{"formula": "ZrMoSe4", "sg": "P-6m2, no. 187", "case": "neutral zirconium on the molybdenum site, 24-atom supercell, elemental reference states", "xc": "PBE", "remark": "doubtful: it includes the strain energy of another functional's geometry", "defect formation energy [eV]": -1.27}
{"formula": "SnGe2SeTe2", "sg": "P3m1, no. 156", "case": "neutral selenium-site vacancy, 24-atom supercell, elemental reference states", "xc": "WC", "remark": "doubtful: it includes the strain energy of another functional's geometry", "defect formation energy [eV]": 2.29}
{"formula": "Cu6GaSn", "sg": "P-6m2, no. 187", "case": "neutral copper-site vacancy (site 2 of 2), 24-atom supercell, elemental reference states", "xc": "PET-OMAD-S (machine-learned potential)", "defect formation energy [eV]": 0.49}
{"formula": "rhombohedral germanium(II) selenide", "case": "neutral selenium-site vacancy, 32-atom supercell, Ge-rich conditions", "xc": "MACE-MPA-0 (machine-learned potential)", "defect formation energy [eV]": 1.21}
{"formula": "ordered In0.25Ga0.25Al0.5N", "sg": "Pm, no. 6", "case": "neutral nitrogen-site vacancy (site 3 of 4), 32-atom supercell, elemental reference states", "xc": "AM05", "remark": "doubtful: it includes the strain energy of another functional's geometry", "defect formation energy [eV]": 4.17}
{"formula": "Cd3ZnS2Te2", "sg": "Cmm2", "case": "neutral Cd-on-Te antisite, 32-atom cell, from the pure elements", "xc": "LDA", "remark": "doubtful: it includes the strain energy of another functional's geometry", "defect formation energy [eV]": 2.28}
{"formula": "ScCuOTe", "sg": "Pmm2, no. 25", "case": "neutral copper self-interstitial, 32-atom supercell, elemental reference states", "xc": "PET-OMat-S (machine-learned potential)", "defect formation energy [eV]": 0.82}
{"formula": "Sr2TiTaO6", "sg": "P4/mmm, no. 123", "case": "neutral strontium-site vacancy, 30-atom supercell, elemental reference states", "xc": "MACE-MPA-0 (machine-learned potential)", "defect formation energy [eV]": 2.09}
{"formula": "CaZnBiF", "sg": "P4/nmm, no. 129", "case": "neutral bismuth self-interstitial, 32-atom supercell, elemental reference states", "xc": "r²SCAN", "remark": "doubtful", "defect formation energy [eV]": 3.32}
{"formula": "ordered W0.5Mo0.5Se0.5Te1.5", "sg": "P3m1, no. 156", "case": "neutral oxygen at an interstitial site, 24-atom supercell, elemental reference states", "xc": "PBE", "remark": "doubtful: it includes the strain energy of another functional's geometry", "defect formation energy [eV]": -0.44}
{"formula": "vacancy-ordered double perovskite rubidium chloroplatinate", "sg": "Fm-3m, no. 225", "case": "neutral rubidium-site vacancy, 36-atom supercell, elemental reference states", "xc": "PBE", "defect formation energy [eV]": 5.29}
{"formula": "Mg2Sc", "sg": "P63/mmc, no. 194", "case": "neutral scandium-site vacancy, 24-atom supercell, Mg-rich conditions", "xc": "optB88-vdW", "remark": "doubtful: it includes the strain energy of another functional's geometry", "defect formation energy [eV]": 1.64}
{"formula": "ordered Cd0.4Zn0.6S0.8Se0.2", "sg": "Cm, no. 8", "case": "neutral sulfur-site vacancy (next to 1 Cd and 3 Zn), 30-atom supercell, elemental reference states", "xc": "PET-OMat-S (machine-learned potential)", "defect formation energy [eV]": 2.99}
{"formula": "NbVGa6", "sg": "C2/m, no. 12", "case": "neutral gallium-site vacancy (next to 8 Ga, 3 Nb and 1 V), 24-atom supercell, elemental reference states", "xc": "PBE", "remark": "doubtful: it includes the strain energy of another functional's geometry", "defect formation energy [eV]": 1.00}
{"formula": "ordered Sc0.5In0.25Al0.25N", "sg": "Cm, no. 8", "case": "neutral aluminum on the scandium site (site 1 of 2), 32-atom supercell, elemental reference states", "xc": "r²SCAN+rVV10", "remark": "doubtful: it includes the strain energy of another functional's geometry", "defect formation energy [eV]": 2.23}
{"formula": "GaScO3", "sg": "R32, no. 155", "case": "neutral gallium on the scandium site, 40-atom supercell, elemental reference states", "xc": "PET-OMat-S (machine-learned potential)", "defect formation energy [eV]": 4.20}